Simulation summary

According to RPBE on r2SCAN+rVV10 geometries, a short-circuited Mo(110)/HfO2(001)/Mo(110) capacitor with a polar Pca2_1 film (8 cation planes thick, electrodes of bcc molybdenum strained to match the film, sharp single-domain model, polarization counted from cubic fluorite, 1/2 O removed and 1/2 N added for every outermost cation at the top interface, polarized toward the top interface) (remark: not checked against measurements; includes any change in the interface's reconstruction) has an energy change from the stoichiometric interface (relative to O2 and N2 at 0 K, uncorrected) of 2.19 eV per O replaced.